According to r²SCAN, tetragonal Sc7Pd3H8 (P4/mmm, no. 123) has a heat of formation of -0.80 eV per atom.
At the r²SCAN level, tetragonal Nb2MoO6 (P42/mnm, no. 136) shows a heat of formation of -2.55 eV per atom.
According to r²SCAN, SrCuScF6 (P-31c) has a heat of formation of -3.48 eV per atom.
At the r2SCAN+rVV10 level, triclinic PdTiS2 (P-1, no. 2) shows a heat of formation of -1.14 eV per atom.
According to r2SCAN+rVV10, monoclinic TaNb2Se5 (Cm, no. 8) has a heat of formation of -1.00 eV per atom.
At the r2SCAN+rVV10 level, monoclinic Fe3Sb2 (C2/m, no. 12) shows a heat of formation of 0.04 eV per atom.
According to r²SCAN, orthorhombic HfCrP (Pnma, no. 62) has a heat of formation of -0.95 eV per atom.
At the r2SCAN+rVV10 level, orthorhombic GeTaS4 (Imm2, no. 44) shows a heat of formation of -0.76 eV per atom.
At the r²SCAN level, monoclinic AlB (C2, no. 5) shows a heat of formation of -0.02 eV per atom.
At the r²SCAN level, ThFeC (P42/mmc) shows a heat of formation of -0.27 eV per atom.
At the r²SCAN level, monoclinic LaGa3O3 (P21/m, no. 11) shows a heat of formation of -1.96 eV per atom.
According to r²SCAN, trigonal Mg5Ni2O8 (P-3m1, no. 164) has a heat of formation of -2.23 eV per atom.
At the r²SCAN level, CoAg6Sn (Pmmn) shows a heat of formation of 0.03 eV per atom.
According to r²SCAN, trigonal YMn3O5 (P3m1, no. 156) has a heat of formation of -2.49 eV per atom.
According to r²SCAN, Li6LaAs3 (P31m) has a heat of formation of -0.97 eV per atom.
According to r2SCAN+rVV10, SnIrTeSe6 (P2/m) has a heat of formation of -0.26 eV per atom.
According to r2SCAN+rVV10, orthorhombic LaMnAsTe (Pmmn, no. 59) has a heat of formation of -1.27 eV per atom.
At the r2SCAN+rVV10 level, triclinic AuRuF7 (P-1, no. 2) shows a heat of formation of -1.56 eV per atom.
At the r2SCAN+rVV10 level, trigonal Sn2TaO6 (P-3, no. 147) shows a heat of formation of -2.23 eV per atom.
At the r²SCAN level, GdMoO5 (P21/c) shows a heat of formation of -2.60 eV per atom.
According to r²SCAN, triclinic TlAuHfO5 (P1, no. 1) has a heat of formation of -1.69 eV per atom.
At the r²SCAN level, orthorhombic Cu2SiS3 (Cmc21, no. 36) shows a heat of formation of -0.55 eV per atom.
At the r²SCAN level, triclinic SrMo2O6 (P-1, no. 2) (without spin polarization) shows a heat of formation of -2.49 eV per atom.
According to r2SCAN+rVV10, Zn3CoTe5 (P3) has a heat of formation of -0.37 eV per atom.
According to r2SCANh, orthorhombic CrRuO4 (Cmmm, no. 65) has a heat of formation of -1.67 eV per atom.
According to HSE, orthorhombic ordered MgTe0.5Se0.5 (Pna21, no. 33) has a heat of formation of -1.22 eV per atom.
At the r²SCAN level, orthorhombic Y2PtGe (Amm2, no. 38) shows a heat of formation of -1.19 eV per atom.
According to r2SCAN+rVV10, orthorhombic La2Zn3P4 (Pmn21, no. 31) has a heat of formation of -0.98 eV per atom.
According to r2SCAN+D4, GeSe (R-3m) has a heat of formation of -0.24 eV per atom. As measured, GeSe (Pnma) has a formation enthalpy of -50.3 kJ/mol (298.15 K, fluorine combustion calorimetry).
At the r2SCAN+rVV10 level, tetragonal YMo4N5 (P4/mmm, no. 123) shows a heat of formation of -0.90 eV per atom.
According to r2SCAN+U, orthorhombic Cu3ZnSi4O12 (Pmn21, no. 31) has a heat of formation of -2.24 eV per atom.
According to r2SCAN+rVV10, cubic CuZnP (F-43m, no. 216) (without spin polarization) has a heat of formation of -0.13 eV per atom.